We ran ωB97M-V//r²SCAN+rVV10 on the reaction Al(py)* + 3 F* → Al vacancy + AlF3(py)(g) (py = pyridine) at a top Al atom (originally bonded to 6 F) on alpha-AlF$_3$ (01$\bar{1}$2), 6-fold coordinated site (simulation cell with a 1.92 nm² cross-section parallel to the surface) (remark: not checked against measurements; a state may be metastable) and found that its energy change on desorption of the etch product is 5.51 eV.
When a cobalt atom occupying a titanium lattice site in anatase TiO$_2$ (space group I4$_1$/amd, no. 141) (charge 0, spin 1/2, about C2v symmetry, nucleus: O with 2 Ti at 1.90 to 1.98 Å and 1 Co at 1.91 Å, 1.91 Å from the atom with the most spin, mean of 2 alike) is calculated with PBEsol on HSE06 geometries (remark: a lower, rearranged state exists), the isotropic ¹⁷O hyperfine constant A$_{iso}$ is -0.15 MHz, the anisotropic ¹⁷O hyperfine coupling constant b (A∥ = a + 2b) is 1.71 MHz, the ¹⁷O quadrupole coupling constant is -4.72 MHz and the Voronoi spin population of the atom is -0.017 electrons.
We ran ωB97M-V/SMD//B3LYP-D4 on the intermediate in the aqueous cleavage of the Zn-O bond of Zn(OH)(H2O)2-OZn(OH)(H2O)2 (a cluster model of an oxide of In, Ga, Zn or Sn, such as IGZO or ITO) by H2O2 (keeping its O-O bond) (3 further explicit waters, etchant at 1 mol/L, a path on which the metal first binds the new group; at this point: with the bond whole and a new group other than water on the metal) and found that its Wiberg bond index (WBI) for the Zn-O bond to the departing group is 0.17.
When vacancy-assisted vanadium migration in NbC (space group Fm$\bar{3}$m, no. 225) (substitutional on the Nb site, paired with V_Nb) is calculated with PBEsol on r²SCAN geometries (remark: the same calculation in r2SCAN missed its lab check; the ideal crystal is unstable in this method), the activation energy of diffusion at a fixed vacancy concentration is 4.78 eV.
We ran PBEsol on r²SCAN geometries on La migration by the vacancy mechanism in ScAl (space group Pm-3m) (on Sc's site, paired with a vacancy of Sc) (remark: not checked against measurements; the whole cell distorts, so it may depend on the cell's size; an upper bound; activation energies built on it missed their lab check) and found that its migration barrier in all three dimensions is 1.86 eV and its highest saddle-point energy for solute jumps, relative to the most stable solute–vacancy pair is 1.40 eV.
We ran r²SCAN+rVV10 on an isolated Au adatom on Ir(111) under 1.5% biaxial compressive strain and found that its shortest distance to an Ir atom at the most stable adsorption site is 2.68 angstrom, its vertical distance above the outermost atom of the clean surface, at the minimum-energy site is 2.18 angstrom, its Bader charge in the most favourable adsorption site is -0.06 e, its abs(μ$_{spin}$) on the adatom (Hirshfeld, lowest site) is 0.00 Bohr magnetons and its hcp versus fcc hollow energy difference, hcp minus fcc is 0.073 eV.
When an In atom (with a share of the trapped electrons; neighbours O at 2.14, 2.22, 2.23 and 2.26 Å; nearest metal Zn at 2.63 Å; 4.28 Å from the defect) at interstitial H (charge -1; as a hydroxyl; nearest metals Zn at 2.3 Å, Zn at 2.7 Å, Zn at 2.7 Å, Ga at 2.8 Å and In at 2.8 Å) in amorphous In-Ga-Zn-O (In:Ga:Zn = 1:1:4) is calculated with HSE06 ΔSCF on r²SCAN geometries (remark: not checked against measurements; a learned potential made the glass; metals trap two of the electrons, and in HSE06 such forms are almost never as stable as charge +1; includes a lasting rearrangement of the glass; without the cell's charged background, about 0.2 eV higher per unit of positive charge), the In 3d binding energy relative to the average for indium in the defect-free film is -0.41 eV.
When the band of the Si-O stretch of OH bonded to Si (mixed with the motion of the slab's own bonds; bend of OH bonded to Si; 6 modes per cell) at the reacting site after the step O-SiMe3* + WF6 → O-WF5* + SiMe3F (earlier: SiMe3(NMe2) binds at O-H and loses NMe2 as HNMe2) on α-cristobalite SiO2(101) with 4.9 single silanols per nm² (1.6 nm² cell) is calculated with DFT-PBEsol (remark: not checked against measurements; the product may have lower forms), the I$_{IR}$ per cell (E ⊥ surface) is 85 km/mol.
When a Zn atom (bonded to 4 O; 3.20 Å from the defect) at interstitial H (charge +1; as a hydroxyl; nearest metals Zn at 2.4 Å, Ga at 2.6 Å, Zn at 2.6 Å, Zn at 2.7 Å and In at 2.8 Å) in amorphous In-Ga-Zn oxide (In:Ga:Zn = 5:1:6) is calculated with DFT-r2SCAN (remark: not checked against measurements; a learned potential made the glass; without the cell's charged background, about 0.2 eV higher per unit of positive charge; with the core hole its sign may differ), the initial-state ΔBE(Zn 1s) vs. the Zn mean in the defect-free film is -0.26 eV and the initial-state Zn 1s core-level binding energy shift relative to the same atom in the defect-free structure is 0.01 eV.
When H$_3$O⁺-assisted acid hydrolysis of the B–N bond of B(NH$_2$)$_2$–NHB(NH$_2$)$_2$ in water, a cluster representation of boron nitride (3 extra explicit H2O, [etchant] = 1 M, associative pathway) is calculated with ωB97M-V/SMD//B3LYP-D4 (remark: this method missed its lab check), the ΔG of the reactant complex vs. separated reactants (25 °C) is -6.1 kJ/mol, the G(TS1) − G(separated reactants) for B–O formation at 25 °C is 22.3 kJ/mol, the free energy of intermediate 1 (adduct) at 25 °C with respect to the separated reactants is 11.2 kJ/mol, the relative free energy of the second transition structure (H transfer) at 25 °C, with the sum of the isolated reactants set to zero is 15.3 kJ/mol, the Gibbs energy ΔG of the 2nd intermediate (addition complex) relative to the infinitely separated reactants at 25 °C is -22.9 kJ/mol and the Gibbs free energy of TS3 (H transfer) relative to the separated reactants at 25 °C is -17.4 kJ/mol.
When vanadium (V, which isn't a vacancy) on Ga's site in zinc-blende GaAs (space group F-43m) (charge -1, spin 3/2, about C3v symmetry, nucleus: Ga with 4 As at 2.42 to 2.46 Å, 3.93 Å from the atom with the most spin, mean of 3 alike) is calculated with DFT-HSE06 (remark: rough, as it's sensitive to the k-mesh; the isotropic part lacks core polarization), the ⁶⁹Ga isotropic hyperfine coupling is 10.6 MHz and the ⁶⁹Ga anisotropic hyperfine parameter b (A∥ = a + 2b) is 0.32 MHz.
We ran r²SCAN + T-matrix on interstitial Mo in BN (space group F-43m) (neutral) (remark: not checked against measurements) and found that its lowest resonance frequency in phonon scattering from the phase shifts, including broad resonances is 5.9 THz.
When diffusion of the pair of substitutional W and a vacancy on Si sites along the (211) twin boundary in C11b MoSi2 is calculated with DFT-r2SCAN (remark: not checked against measurements), the energy barrier to migration along [1$\bar{2}$0] is 3.09 eV, the energy barrier to migration along [21$\bar{5}$] is 3.64 eV and the excess migration barrier over bulk for the easiest direction is 1.98 eV.
When the aqueous conversion of [Ce(H2PO4)2(H2O)6]⁺ (square antiprismatic, doublet, ligand bound by 2 phosphoryl O, protonated at phosphoryl O ×4) to [Ce(H2PO4)2(H2O)7]⁺ (tricapped trigonal prismatic, doublet, ligand bound by 2 phosphoryl O, protonated at phosphoryl O ×4) (balanced by liquid water; ligand, in any protonation state: phosphate) is calculated with PBE0-D3(BJ)/SMD//B3LYP-D4 with no outer waters (remark: not checked against measurements), the change in standard Gibbs free energy at 25 °C is 9.4 kJ/mol.
When an O atom (bonded to 3 In and 1 Zn; 3.34 Å from the defect) at interstitial H (charge +1; as a hydroxyl; nearest metals In at 2.4 Å, In at 2.6 Å, In at 2.7 Å, Ga at 2.8 Å and Ga at 2.8 Å) in amorphous In-Ga-Zn oxide (In:Ga:Zn = 4:1:1) is calculated with DFT-r2SCAN (remark: not checked against measurements; a learned potential made the glass; includes a lasting rearrangement of the glass; without the cell's charged background, about 0.2 eV higher per unit of positive charge; with the core hole its sign may differ), the initial-state ΔBE(O 1s) vs. the O mean in the defect-free film is 0.29 eV and the initial-state O 1s core-level binding energy shift relative to the same atom in the defect-free structure is 0.26 eV.
When an In atom (neighbours O at 2.09, 2.17, 2.18, 2.22 and 2.23 Å; H at 1.94 Å; nearest metal Ga at 3.09 Å; 1.94 Å from the defect) at an O vacancy holding two H (charge +2; as one H on metal and a hydroxyl; the missing O was bonded to 4 In; nearest metals In at 2.1 Å, In at 2.2 Å, In at 2.5 Å, In at 2.6 Å and Ga at 3.6 Å) in amorphous indium-gallium oxide (2:1 In:Ga) is calculated with DFT-r2SCAN (remark: such values missed their lab check, which had only other elements; a learned potential made the glass), the C_Q(¹¹⁵In) is 81 MHz and the EFG asymmetry parameter η is 0.67.